Calculated properties

Q: What does harmonic transition-state theory on RPBE//rev-vdW-DF2 give for the reaction Ru(acac)2(CO)₂* → Ru(CH₃C(O)CHC(CH₂)O)(acac)(CO)₂* + H* on Ru(101̄5) predosed with 5.9 O per nm² (1.69 nm² cell, acac: acetylacetonate) (remark: the layer rearranges into a higher form than its reference, and a lower one may exist; the search may have missed a lower arrangement of the layer; may be too fast, as any rise to the separated fragments isn't counted; the reactant is unbound in this method, so this means little)?
A: The log10 of the forward rate coefficient in s⁻¹ at 200 °C is 0.4, the log10 of the forward rate coefficient in s⁻¹ at 300 °C is 2.6 and the log10 of the forward rate coefficient in s⁻¹ at 400 °C is 4.1.

Q: What does ωB97M-V/SMD//B3LYP-D4 give for the aqueous cleavage of the Ge-Ge bond of Ge(OH)-Ge at a corner of a ten-atom cage cut from germanium and capped with H, as on a (111) face (a cluster model of germanium) by OH⁻ (3 further explicit waters, etchant at 1 mol/L, direct path with no adduct) (remark: this method missed its lab check; the vibrations don't confirm a saddle)?
A: The ΔG(TS1) vs. separated reactants (Ge-O forms, Ge-Ge breaks, 25 °C) is 63.2 kJ mol⁻¹.

Q: What does DFT-r2SCAN give for interstitial N diffusion along the Σ5 (310)[001] symmetric tilt boundary of CsCl-type RuAl (remark: not checked against measurements)?
A: The segregation energy of the defect from the RuAl lattice interior (negative = trapped at the boundary) is -0.65 eV.

Q: What does HSE06-D3(BJ)//r²SCAN+rVV10 give for the etch step (*N)SiF3 + HF(g) + H2O(g) → *NH + H2O(g) + SiF4(g) (HF breaking the last Si-N back bond, with H2O as the proton's relay; once the site has reacted with 2 HF) on amorphous Si₃N₄ with 4.3 × 10¹⁴ F/cm² and 4.3 × 10¹⁴ NH/cm² (Si site with initial Si-F bond lengths of 1.57, 1.57 and 1.58 Å and Si-N of 1.68 Å, cleavage of the 1.68 Å bond, 1.16 nm² surface cell) (remark: one patch of a glass that a learned potential made; one site of one small amorphous model; the reference surface relaxed to a lower form; the surface is metastable, as it has a lower form)?
A: The calculated E_gap (thin slab, incl. surface states, before reaction) is 5.09 eV, the HOMO level of the slab before the etch step (E_vac = 0) is -7.08 eV and the slab conduction band minimum (CBM) including surface states, relative to vacuum, before reaction is -1.99 eV.

Task: estimate the HSE06 on r²SCAN+rVV10 geometries result for a free-standing (100) film of 6 cation layers cut from antipolar orthorhombic (Pbca) ZrO2 (indexed on a 10.1 × 5.3 × 5.1 Å cell, with 1 NH3 taken up on each face per 27 Å² cell) (remark: not checked against measurements; the bare film is only metastable).
Answer: total-energy change on adsorption per NH₃ added to the pristine slab (negative if stabilizing) -1.288 eV

Q: What does TASK on r²SCAN geometries give for MgZnO₂ (Pmc2₁) with 3.12% Mo on the Zn site, 6.6×10²⁰ Mo atoms/cm³ (ordered alloy, periodic array of neutral dopants, at the undoped r2SCAN lattice, site symmetry 1, no spin-orbit coupling) (remark: not checked against measurements; another form is close in energy, and other methods may prefer it; its carriers are neither clearly free nor bound)?
A: The shift of the lowest majority-spin VBM-derived level upon doping is -0.086 eV, the spectral weight of the lowest level of the split valence band edge (majority spin) is 37 %, the shift due to doping of the second-lowest majority-spin level arising from the splitting of the valence band maximum (VBM) is 0.019 eV and the 2nd-lowest E_v sublevel spectral weight (majority spin) is 54 %.

Q: What does r²SCAN ΔSCF on r²SCAN+rVV10 geometries give for a surface Ge atom (bonded to 3 Ge, and to O of the adsorbate; 0.7 Å below the adsorbate-free surface's top heavy atom) beside intact adsorbed CF3COOH on bare Ge(100), with buckled dimers (p(2×2)) (coverage 0.78 per nm²) (remark: a 3p hole stands in for the 3d one)?
A: The Ge 3d5/2 BE (vs. E_vac of the adsorbate-free surface, one-point calibration to experiment) is 34.02 eV, the XPS chemical shift of Ge 3d5/2 from the substrate component is 0.22 eV, the initial-state contribution to the Ge 3d5/2 core-level shift relative to the substrate peak is 0.02 eV and the Ge 3d5/2 XPS shift due to final-state effects, measured from the substrate's own peak is 0.20 eV.

Q: What does HSE06 on r²SCAN geometries give for an In atom (bonded to 5 O; to 6 O without the defect; 3.50 Å from the defect) at interstitial H (charge -1; as H on metal; nearest metals In at 1.8 Å, In at 1.9 Å, In at 2.8 Å, Ga at 3.1 Å and In at 3.5 Å) in amorphous phase of In-Ga-Zn-O with 5:1:6 cation stoichiometry (remark: such values missed their lab check, which had only other elements; a learned potential made the glass; usually not the lowest form at this charge; includes a lasting rearrangement of the glass)?
A: The ¹¹⁵In quadrupolar coupling constant C_Q is 206 MHz.

Task: estimate the DFT-r2SCAN result for As on the Si site complexed with N on the C site in 4H-silicon carbide [P6₃mc] (global-minimum configuration found for each charge state) (remark: not checked against measurements).
Answer: relaxation volume of the defect with charge 0 5.5 Å³, biaxial strain coefficient of the formation energy, (001) plane, tensile strain positive, charge state q = 0 -203 meV/%, strain sensitivity of the defect formation energy under [100] uniaxial tensile stress, signed minimum over orientations (q = 0) -134 meV/% and rate of change of the formation energy with uniaxial-stress tensile strain along [100], q = 0, highest value over orientations 24 meV/%

Q: What does rev-vdW-DF2//r²SCAN+rVV10 give for the reaction Cr* + 3 F* + 3 CH4(g) → Cr vacancy + Cr(CH3)3(g) + 3 HF(g) at a top Cr atom (originally bonded to 5 F) on fivefold site of CrF₃(011̄2) (1.27 nm^2 surface supercell) (remark: r2SCAN+rVV10 missed its lab check on which materials etch; includes a rearrangement of the surface; its electronic state is in doubt)?
A: The overall reaction energy per atom removed is 9.74 eV.

Task: estimate the RPBE-D3//r²SCAN+rVV10 result for SiMe3Cl adsorbed on AlN(10-10), with one F on each top Al and one H on each top N (not dissociated, surface concentration 1.08E14 cm-2) (remark: not checked against measurements).
Answer: adsorption energy, negative when adsorption is favourable -0.54 eV

Task: estimate the r²SCAN on HSE06 geometries result for N on O's site next to N on O's site in HfSiO4 [I41/amd] (charge -1, spin 1/2, about C1 symmetry, nucleus: Hf with 7 O at 2.10 to 2.34 Å and 1 N at 2.19 Å, 4.74 Å from the atom with the most spin) (remark: this charge is never the stable one; the isotropic part lacks core polarization).
Answer: isotropic component of the ¹⁷⁷Hf hyperfine tensor 18.4 MHz and axial part (A∥ − A_iso)/2 of the ¹⁷⁷Hf hyperfine tensor 2.08 MHz

Task: estimate the r²SCAN + one-dimensional multiphonon theory with HSE06 coupling result for Ni on the Al site in corundum (alumina) (total magnetization (μB): 1 for q = 0, 2 for q = -1) (remark: from an extrapolated curve; other routes probably dominate; such values missed their lab check badly, and real capture can be far faster).
Answer: hole capture cross section by direct multiphonon emission at 300 K for the defect in charge state -1 1.7e-18 cm²

Task: estimate the PBE0-D3(BJ)/SMD//B3LYP-D4 result for H₃PO₄-assisted hydrolysis of the Si–N bond in the SiCN cluster model SiF₃-N(CH₃)₂ in aqueous solution (associative pathway, 3 additional explicit waters, etchant concentration 1 mol/L) (remark: this method missed its lab check; the change with temperature is unreliable; rough, as its top isn't a saddle; ωB97M-V's Si-N barriers are far below those from measured etch rates).
Answer: log₁₀(k_TST/s⁻¹) per bond (80 °C, [etchant] = 1 M) 4.2 and log₁₀(k_TST/s⁻¹) per bond (160 °C, [etchant] = 1 M) 6.0

Q: What does a mean-field microkinetic model on rev-vdW-DF2 (worse than guessing on published processes) give for thermal HfSi ALD on Si-terminated HfSi(210) (b < c < a) using a HfI₄/SiH₄ pulse sequence (doses: 10 Pa for 2 s then 100 Pa for 10 s, with 5 s purges) (remark: this model missed its lab check; some by-products' volatility is assumed; no growth of HfSi; that may be false, as this functional puts deposition too far uphill)?
A: The net Hf deposition per ALD cycle at 400 °C is 0.00 atoms/nm² and the net Si deposition per ALD cycle at 400 °C is 0.00 atoms/nm².

Task: estimate the LAK on r²SCAN geometries result for an In atom (bonded to 5 O; 3.84 Å from the defect) at interstitial H (charge -1; as a hydroxyl; nearest metals Ga at 2.6 Å, In at 2.7 Å, In at 2.7 Å, In at 2.8 Å and Ga at 3.0 Å) in amorphous In-Ga oxide (In:Ga = 2:1) (remark: such values missed their lab check, which had only other elements; a learned potential made the glass; it may ionize in a larger cell; metals trap two of the electrons, and in HSE06 such forms are almost never as stable as charge +1).
Answer: ¹¹⁵In quadrupolar coupling constant C_Q -323 MHz

Task: estimate the PBEsol on rescaled r²SCAN geometries result for interstitial Ar in ZrSi2 [Cmcm] (most stable site, Ar taken from Ar gas) (remark: not checked against measurements).
Answer: E_sol (no ZPE) 8.12 eV and solution energy E_sol with r²SCAN ZPE 8.16 eV

Task: estimate the r²SCAN+rVV10//rev-vdW-DF2 result for Ir(acac)(CO)₂* on the Ir(100) surface (acac: acetylacetonate) (remark: the same calculation in rev-vdW-DF2 missed its lab check on binding energies).
Answer: ΔG_ads (harmonic approximation, 200 °C, 10 Pa) -2.64 eV, ΔG_ads (harmonic approximation, 300 °C, 10 Pa) -2.33 eV and ΔG_ads (harmonic approximation, 400 °C, 10 Pa) -2.02 eV

Task: estimate the HSE06 (partly with r²SCAN force constants) + T-matrix and Boltzmann transport result for interstitial H in cubic aluminum phosphide (charge state -1, free-carrier scattering neglected, defect concentration 1 × 10²⁰ cm⁻³) (remark: the same calculation in r2SCAN missed its lab check on dopants that give free carriers; the defect's scattering is probably a little low; rough, as an atom is too loosely held to be harmonic).
Answer: phonon thermal conductivity at 300 K including only the defect's force-constant perturbation and not its mass 45.2 W m⁻¹ K⁻¹

Q: What does rev-vdW-DF2 give for the band of the Si-O stretch of OH bonded to Si (3 modes per cell) at the reacting site after the step O-HfCl3* + MeNH2 → O-HfCl2(NHMe)* + HCl (earlier: HfCl4 binds at O-H and loses Cl as HCl) on OH-terminated α-cristobalite SiO₂(101) with 4.9 single Si-OH groups per nm² (supercell cross-section 1.6 nm²) (remark: such values missed their lab check in r2SCAN+rVV10; the product may have lower forms)?
A: The intensity-weighted mean harmonic frequency is 935 cm-1.

Q: What does DFT-PBEsol give for ferroelectric orthorhombic ZrO₂ (space group Pca21) with 3.12% of the anion sites occupied by S (Zr₃₂O₆₂S₂ cell at zero stress, coherent polarization reversal along the Pbcm pathway, O ions moving across the cation planes) (remark: the same calculation in r2SCAN+rVV10 missed its lab check; real films switch at far lower fields)?
A: The E_c (intrinsic, max. path slope, forward) is 11.2 MV/cm and the ideal coercive field from the steepest point of the switching energy profile, backward is 11.2 MV/cm.

Task: estimate the HSE06 ΔSCF on r²SCAN+rVV10 geometries result for a C atom (in C10H14InO4; bonded to O and 2 C; one of 4 alike) of the adsorbed product of the step O-H* + In(acac)3 → O-In(acac)2* + Hacac on hydroxylated wz-ZnO(0001) (5.6 μ-OH nm⁻²) (coverage = 0.92/nm2) (remark: its lab check passed, but had no case like this; the slab has an unscreened polarization field; the slab's own field lowers the top's lines by roughly 0.2 eV against the substrate's; the product may have lower forms; less sure, as electrons probably drifted into a level that the hole pulls down).
Answer: C 1s BE (vs. E_vac of the adsorbate-free surface, one-point calibration to experiment) 290.82 eV

Q: What does PBEsol (partly with r²SCAN force constants) + T-matrix and Boltzmann transport give for interstitial As in c-boron phosphide (charge state +1, free-carrier scattering neglected, defect concentration 1 × 10²⁰ cm⁻³) (remark: the same calculation in r2SCAN missed its lab check on dopants that give free carriers; from a small supercell, whose images affect the defect strongly)?
A: The κ_L (300 K, boundary MFP 20 nm) is 24.1 W m⁻¹ K⁻¹, the κ_L (300 K, boundary MFP 100 nm) is 47.4 W m⁻¹ K⁻¹ and the κ_L (300 K, boundary MFP 1000 nm) is 69.8 W m⁻¹ K⁻¹.

Q: What does DFT-r2SCAN give for a Si vacancy with added H near the interface of SiO2 on Si(001) (model 2) (depth in Si = 2.7 Å, relative to interface 1) (remark: one site in one model; shallow levels aren't counted)?
A: The stable charge state q for E_F = E_V (Si) is 0.00 e and the stable charge state at the Si CBM is -1 e.

Task: estimate the HSE06 on r²SCAN geometries result for an O atom (bonded to 2 In, 1 Ga and 1 Zn at 1.87 to 2.21 Å) in amorphous phase of In-Ga-Zn-O with 2:1:3 cation stoichiometry (sample 3, generated by quenching, no defect introduced) (remark: such values missed their lab check; a learned potential made the glass; the sign means little, as η is near 1).
Answer: ¹⁷O quadrupolar coupling constant C_Q 1.67 MHz

Task: estimate the rev-vdW-DF2 result for a single Bi atom adsorbed on monolayer 1T-ZrS₂ (remark: the same calculation in r2SCAN+rVV10 missed its lab check on barriers; assumes that the spin changes freely along the path).
Answer: hopping barrier along the easiest diffusion direction 0.243 eV

Task: estimate the DFT-PBEsol result for 1L-PbS in the SnS-type phase (nonpolar reference, fully relaxed) (remark: not checked against measurements; it has no polar well).
Answer: energy difference ΔE relative to the polar phase 0.00 meV per 4-atom cell

Task: estimate the DFT-r2SCAN result for an O atom (bonded to 2 Ga and 2 Zn; to 1 Ga and 2 Zn without the defect; 2.75 Å from the defect) at interstitial H (charge -1; as H on metal; nearest metals Ga at 1.6 Å, Zn at 2.5 Å, Zn at 3.0 Å, Zn at 3.1 Å and Zn at 3.2 Å) in amorphous Ga-Zn-O with Ga:Zn = 2:1 (remark: such values missed their lab check; a learned potential made the glass; usually not the lowest form at this charge; the sign means little, as η is near 1).
Answer: ¹⁷O quadrupolar coupling constant C_Q -2.24 MHz and asymmetry parameter η of the electric field gradient tensor 0.94

Task: estimate the rev-vdW-DF2//r²SCAN+rVV10 result for the reaction Al* + 3 F* + 2 CF3COOH(g) → Al vacancy + AlF(CF3COO)2(g) + 2 HF(g) at a top Al atom (originally bonded to 5 F) on α-AlF3(01-12) at its fivefold site (1.92 nm² cell) (remark: r2SCAN+rVV10 missed its lab check on which materials etch).
Answer: overall reaction energy per atom removed 4.80 eV

Q: What does r²SCAN+rVV10 give for Cs/1T-HfS₂ monolayer with one upper-face S monovacancy (one Cs atom, no substrate) (adsorbed from above) (remark: this method missed its lab check)?
A: The signed height from the midplane of the layer, positive above is 3.45 Å.

Q: What does r²SCAN with HSE06 band edges give for interstitial Ar in ordered Ga₀.₂₅Al₀.₇₅P [P4̄3m] (alloy with ordered site occupancies) (remark: the carriers may be the host's own; a lower state may be missing)?
A: The E_ZPL (electron capture, initial charge +2) is 1.32 eV, the Franck–Condon shift for electron capture at charge +2 is 0.84 eV, the ⟨ħω⟩ (e⁻ capture, initial q = +2) is 21 meV, the lower limit on the Huang–Rhys factor for electron capture by a center of charge +2 is 40.7 and the classical NMP barrier (e⁻ capture, initial charge state +2) is 0.07 eV.

Task: estimate the DFT-r2SCAN result for F-43m AlSb containing 5.4×10²⁰ cm⁻³ of Ge_Sb defects (3.12% of Sb sites) (non-SOC calculation, ordered array of charge-neutral dopants, undoped r2SCAN+rVV10 cell parameters) (remark: not checked against measurements).
Answer: impurity scattering potential for holes (rms matrix element times cell volume) at q = 0.51 Å⁻¹ and 0.21 eV from the valence band edge 38 eV Å³